compound, system, method, remark, result
splitting of Al(CH3)3* into Al(CH3)2* and CH3* on the aluminum-terminated (001) face of theta-CuAl2 already bearing 2.2 acetylacetonate groups per square nanometer, "1.83 nm² cell, acac: acetylacetonate", harmonic transition-state theory on RPBE//rev-vdW-DF2, "the layer has a lower arrangement that the search missed; the layer rearranges into a higher form than its reference, and a lower one may exist; the barrier may be too low, as DFT didn't follow the whole path; getting through the layer probably has a higher barrier", "log10 of the probability of reaction per impinging gas molecule at 300 °C, provided the layer does not block it -23.3"
a-GaZnO (Ga:Zn = 2:1), "H atom (neighbours Ga at 1.63 Å (which has 3 O), Zn at 1.92 Å (3 O); nearest O at 2.65 and 2.71 Å) at an O vacancy holding one H (charge 0; as H on metal; the missing O was bonded to 2 Ga and 1 Zn; nearest metals Zn at 1.9 Å, Ga at 2.0 Å, Ga at 2.5 Å, Ga at 2.7 Å and Ga at 3.2 Å)", LAK on r²SCAN geometries, not checked against measurements; a learned potential made the glass; this form is never the stable one in HSE06, A_iso(¹H) 21.8 MHz; smallest-magnitude principal value of the ¹H hyperfine tensor 18.7 MHz; ¹H hyperfine interaction along the principal axis of second-strongest coupling 20.6 MHz; ¹H hyperfine interaction along the principal axis of strongest coupling 26.0 MHz
low-density non-crystalline InGaZnO4 (mass density 5.53 g/cm³), "O atom (bonded to 3 In and 1 Zn; 3.14 Å from the defect) at an O vacancy holding one H (charge +1; as H on metal; the missing O was bonded to 1 In and 2 Zn; nearest metals Zn at 1.5 Å, Zn at 1.6 Å, In at 2.5 Å, Ga at 2.9 Å and Zn at 3.4 Å)", DFT (r2SCAN), "not checked against measurements; a learned potential made the glass; without the cell's charged background, about 0.2 eV higher per unit of positive charge; with the core hole its sign may differ", O 1s BE shift (initial state only) vs. mean O BE of the defect-free film 0.40 eV; initial-state O 1s core-level shift (CLS) from the same atom's binding energy in the pristine structure 0.16 eV
InGaZnO4 (R3m) with Ti on 11.1% of the Ga sites (1.4×10²¹ cm⁻³), "crystal with Ga and Zn in separate layers, periodic array of neutral dopants, at the undoped r2SCAN lattice, no spin-orbit coupling", HSE06 on r²SCAN geometries, not checked against measurements, Fermi energy measured from the bottom of the conduction band in the dopant-free host with as many added electrons and a uniform neutralizing background 1.374 eV
BPSG dielectric containing three boron and two phosphorus atoms per 14 silicon atoms (represented by Si28B6P4O75), "reaction P=O + H2O → P(OH)-OH of one molecule with one P=O bond, at one 1.46 Å bond picked for a low transition state, with the attacked P bonded to 4 O, and the double bond's O to 1 P, at the transition state", r²SCAN+rVV10, the glass is a bond-switching model; other bonds change too; a higher saddle may lie on the way, net charge on the attacked P by Bader partitioning 3.78 e; Bader charge of the double-bond O -1.45 e; Bader charge of the oxygen from the molecule -1.40 e; partial charge (Bader) on the transferred H 0.67 e
"Ru(0001), with a quarter layer of O in hcp hollows (2×2)", "C atom (in CH3; bonded to 3 H, and to Ru of the surface; one of 2 alike) of reacted GaMe3 (split into CH3Ga (on Ru) and 2 × CH3 (on Ru)), coverage 0.99 per nm²", r²SCAN ΔSCF on r²SCAN+rVV10 geometries, not checked against measurements; other products may be lower, "C 1s core-electron binding energy shift (ΔCEBE) from C attached to 3 H and one Ga in gaseous Me3Ga, with the substrate's pre-adsorption work function φ added -1.95 eV; initial-state part of the C 1s shift (relative to C bonded to 3 H and Ga in gaseous GaMe3, after adding the adsorbate-free surface's work function) 0.98 eV; final-state (screening) part of the C 1s shift (relative to C bonded to 3 H and Ga in gaseous GaMe3, after adding the adsorbate-free surface's work function) -2.93 eV"
N on O's site in amorphous In-Ga-Zn oxide (In:Ga:Zn = 10:1:1), "at an O site originally bonded to Zn at 1.97 Å, In at 2.13 Å, Ga at 2.15 Å, In at 2.21 Å", HSE06 (relaxed in HSE06), "a learned potential made the glass; not checked against measurements, and a related check on crystals missed; one site in one model", "incorporation energy of ½N2 into the O vacancy (initial charge +2, final charge -1, Fermi energy at the CBM, negative if exothermic) 2.09 eV"
clean copper (111) versus OH-terminated amorphous Ta2O5 (4.7 OH/nm²), "initial uptake of bis(cyclopentadienyl)dimethylhafnium with no inhibitor, 10 Pa precursor partial pressure", transition-state theory on optB88-vdW//r²SCAN+rVV10 (no better than guessing on published processes), "r2SCAN+rVV10 missed its lab check on sticking probabilities; first steps on ideal surfaces, not a film's selectivity; one patch of a glass that a learned potential made; the limits are for a further step that takes 1 s or no time; the slab has a lower form; this approach missed its lab check on selectivity; uptake on Cu(111) may be too high; uptake on Ta2O5 may be too high", lower limit of log10 of the uptake-rate ratio Cu(111)/Ta2O5 at 150 °C -11.8; lower limit of log10 of the uptake-rate ratio Cu(111)/Ta2O5 at 250 °C -10.9; lower limit of log10 of the uptake-rate ratio Cu(111)/Ta2O5 at 350 °C -10.1; upper estimate of log10 of the uptake rate on Cu(111) relative to Ta2O5 at 150 °C -6.1; upper estimate of log10 of the uptake rate on Cu(111) relative to Ta2O5 at 250 °C -6.1; upper estimate of log10 of the uptake rate on Cu(111) relative to Ta2O5 at 350 °C -6.0
amorphous In-Ga oxide (In:Ga = 1:1), "O atom (bonded to 3 In and 1 Ga at 1.83 to 2.58 Å), defect-free, quenched sample 3", DFT (r2SCAN), such values missed their lab check; a learned potential made the glass, C_Q(¹⁷O) -3.23 MHz; EFG tensor asymmetry 0.83
trimethylindium (TMIn) adsorbed on a bare Ta(110) slab, "coverage 0.81 per nm², reacted: split into InCH3 (on Ta) and 2 × CH3 (on Ta), 2 In-C bonds opened", vdW-DF2, the same calculation in r2SCAN+rVV10 missed its lab check; other products may be lower, "energy of reactive adsorption from the gas phase, negative for exothermic adsorption -2.92 eV"
the reaction SiH4* → SiH3* + H* on Mo(110) precovered with 7.1 F per nm², 1.12 nm² cell, optB88-vdW//rev-vdW-DF2, "the same calculation in rev-vdW-DF2 missed its lab check on clean surfaces' barriers; the layer rearranges into a higher form than its reference, and a lower one may exist; an adsorbed state may be short-lived", reverse activation energy relative to the separately adsorbed products 0.23 eV
the reaction Rh(CH2CHCH2)2* → Rh(CH2CHCH2)* + CH2CHCH2* on Rh(111), -, r²SCAN+rVV10//rev-vdW-DF2, this method puts whole depositions too far uphill; the slab's lower magnetic state isn't used, "surface reaction energy ΔE, each adsorbate in its own cell -0.17 eV"
gas-phase dissociative ionization e⁻ + BH2(OtBu) → BH(OtBu) + H⁺ + 2 e⁻, -, CCSD(T)//ωB97X-D3(BJ), not checked against measurements, reaction threshold energy from thermochemistry at 0 K 17.99 eV
a-GaZnO (Ga:Zn = 5:1), "O atom (neighbours Ga at 1.90 Å (which has 4 O), Ga at 1.92 Å (4 O), Zn at 2.01 Å (4 O); 2.64 Å from the defect) at an O vacancy (charge +1; the missing O was bonded to 3 Ga; nearest metals Ga at 1.7 Å, Ga at 1.7 Å, Ga at 1.9 Å, Ga at 3.2 Å and Zn at 3.3 Å)", DFT (r2SCAN), a learned potential made the glass; this form is never the stable one in HSE06, l = 0 component of the spin population in the atom's PAW augmentation sphere 0.020 electrons; np↑ − np↓ within the atomic PAW sphere 0.080 electrons
gaseous Zn(allyl)Cl, name: (allyl)chlorozinc, ωB97M-V without VV10//ωB97X-D3(BJ), not checked against measurements, electronic contribution to the mean static polarizability 11.7 Å3
gaseous CaI2, name: calcium diiodide, r²SCAN-D4//ωB97X-D3(BJ), "not checked against measurements; probably a little low, as the bonds to iodine come out too short", electron affinity (vertical) 1.05 eV; vertical detachment energy of the anion 1.44 eV